DFT results

Sn2Na2Br3Cl3 [R3, #146] / r2SCAN+rVV10 / least principal strain coefficient in a field along the polar axis 21.3 pC/N / largest coupling of a shear thickness vibration 42.0 %